{"compound": "O vacancy in low-density a-InGaZnO4 (density 5.24 g/cm³)", "system": "model 7 (168 atoms/cell)", "method": "DFT-HSE06", "remark": "a learned potential made the glass; not checked against measurements; corrected for the glass's own relaxation; a lower path may be missing", "long-range migration barrier from the deepest site (charge +2) [eV]": 1.49}